First-principles data

monoclinic ZrO2 in P21/c, Cl on O's site next to Nb on Zr's site, charge +1, spin 1/2, on the O site with 3 Zr at a mean 2.09 Å, about C1 symmetry
functional: PBEsol on HSE06 geometries
net unpaired spin on all chlorine atoms combined: 0.03 electrons
net unpaired spin on all niobium atoms combined: 0.63 electrons
net unpaired spin on all oxygen atoms combined: 0.23 electrons
net unpaired spin on all zirconium atoms combined: 0.11 electrons